Simulation summary

Q: What does HSE give for a two-dimensional structure of BeCl2 in P-3m1 (3 layers)?
A: The IP is 8.48 eV.

Q: What does r2SCAN+D3(BJ) give for MoS2Te6W3 in Pm?
A: The D(E) averaged from about 0.4 eV below to about 0.4 eV above EF is 0.248 states/eV per atom.

Task: estimate the rev-vdW-DF2 result for Bi2GeSeTe3 in R3m.
Answer: volume per atom 30.3 Å3/atom

Task: estimate the r²SCAN result for the (100) surface of PSnSr in P4/nmm (6.5 Å film).
Answer: electron work function 3.34 eV